First-principles data

EtOH adsorbed on amorphous HfO2 with 6.7 OH per nm², molecular adsorption, coverage 0.84 nm⁻² by r²SCAN+rVV10 (remark: one small patch, and a learned potential made the glass) -> minimum O-Hf distance between adsorbate O and surface Hf 2.40 Å, largest change in carbon-oxygen bond length on adsorption 0.019 Å, largest change in oxygen-hydrogen bond length on adsorption 0.012 Å